Calculations on ytterbium osmium silicide (YbOs2Si2) in I4/mmm, no. 139 with r²SCAN+rVV10 yield a density of states within about 0.4 eV of the Fermi energy of 0.425 states/eV per atom.
Calculations on a neutral native P interstitial in barium palladium phosphide (BaPdP) in P2_13, no. 198 (24-atom supercell) with HISS yield a density of states within about 0.4 eV of the Fermi energy of 0.314 states/eV per atom.
Calculations on CePd2Al2In6 in C2/m with HSE12s yield a density of states within about 0.4 eV of the Fermi energy of 0.233 states/eV per atom, a spin polarisation in the vicinity of the Fermi level of 0.18 % and a highest spin moment of any atom of 1.020 Bohr magnetons.
Calculations on substitutional Pb on the In site (site 3 of 3) in In3N2P in Cmc2_1, no. 36 (1 out of 12) with HSE06 hybrid DFT yield a density of states within about 0.4 eV of the Fermi energy of 0.095 states/eV per atom.
With r2SCAN meta-GGA, we obtain for rhodium iridium germanide (Rh3IrGe4) in Pm, no. 6 a density of states within about 0.4 eV of the Fermi energy of 0.450 states/eV per atom.
Calculations on the Ru-Cu-Al compound RuCu3Al6 in P3m1, no. 156 with HSE06 hybrid DFT yield a density of states within about 0.4 eV of the Fermi energy of 0.176 states/eV per atom.
Calculations on substitutional Pd on the Cu site (site 1 of 7) in Ni-Cu compound Ni5Cu7 in P3m1, no. 156 (4.76% Pd doping) with BEEF-vdW yield a density of states within about 0.4 eV of the Fermi energy of 0.929 states/eV per atom, a spin polarisation in the vicinity of the Fermi level of -32.59 %, a cell spin magnetic moment of 5.147 Bohr magnetons and a highest spin moment of any atom of 0.568 Bohr magnetons.
Calculations on Ni2Fe2Co2Pd in Pm with DFT (PBEsol) yield a density of states within about 0.4 eV of the Fermi energy of 1.179 states/eV per atom, a spin polarisation in the vicinity of the Fermi level of -52.47 %, a highest spin moment of any atom of 2.601 Bohr magnetons and a mixing enthalpy with respect to R3m Ni2Fe2Co3 and R3m Ni2Fe2Pd3 of 29.68 meV per atom.